Within GGA-PBEsol, the (112̄0) surface of SnSeTe (P3m1) (thickness t = 10.3 Å) is found to have an average nearest-neighbour interatomic distance of 2.741 Å, a film thickness (nucleus to nucleus) of 9.039 Å and a smallest interatomic separation of 2.593 Å.
Within GGA-PBE, the (001) surface of Ni₃In₂Bi₂ (C2/m) (thickness t = 5.2 Å) is found to have an average nearest-neighbour interatomic distance of 2.577 Å, a film thickness (nucleus to nucleus) of 3.202 Å and a smallest interatomic separation of 2.488 Å.
Within GGA-PBEsol, the (110) surface of CsCl-type ZrRu (thickness t = 4.6 Å) is found to have an average nearest-neighbour interatomic distance of 2.626 Å, a film thickness (nucleus to nucleus) of 2.279 Å and a smallest interatomic separation of 2.626 Å.
An atomically thin sheet of IrAsI (P3m1) (1 layer thick) was studied in PBE+D3(BJ), where its average nearest-neighbour interatomic distance equals 2.567 Å, its thickness excluding van der Waals radii equals 2.883 Å and its a-axis length equals 3.783 Å.